Simulation summary

## V5Pd2 (No. 139)
PET-OMat-S (machine-learned potential) results
enthalpy of formation: -0.15 eV/atom

## Mg4Rh2CoAu (R-3m)
DFT (LDA) results
remark: doubtful: it includes the strain energy of another functional's geometry
enthalpy of formation: -0.33 eV/atom